{"compound": "K1 S2 Y1(11-20) slab", "space_group": "R-3m", "system": "8.1 Å thick", "method": "DFT (r2SCAN)", "electron affinity (EA) [eV]": 1.99}
{"compound": "Ge3 Si5", "space_group": "Cm", "system": "neutral point defect V_Ge (site 3 of 3), calculated in a cell of 32 atoms", "method": "DFT (PBEsol)", "remark": "doubtful", "total spin magnetic moment of the cell [μ_B]": 0.368, "largest atomic spin magnetic moment [μ_B]": 0.065}